First-principles data

Task: estimate the HSE06@PBE result for willemite-II trisilicon tetranitride in No. 220 (+1.5% uniaxial strain along [111], other dimensions held).
Answer: calculated bandgap energy 5.47 eV
Experiment gives unstrained Si3N4 (amorphous) a band gap of 5.0 eV (298 K).

Q: What does DFT (PBEsol) give for tetragonal PtCo2Nb in No. 123?
A: The C12 is 199.3 GPa, the C13 is 190.7 GPa, the C33 is 383.9 GPa, the C44 is 183.3 GPa, the maximum spin magnetic moment on a single atom is 0.450 Bohr magnetons and the Poisson's ratio νH in the Hill approximation is 0.266.

Task: estimate the GFN1-xTB (tight binding) result for trigonal SnSi7C4Ge4 in No. 156.
Answer: mean atomic volume 17.0 Å3/atom

Q: What does PBE+D3 give for monoclinic AlInO3 in No. 9 (+3% uniaxial strain along [010]) (remark: doubtful)?
A: The hole conductivity effective mass (directional harmonic mean) is 8.965 m₀.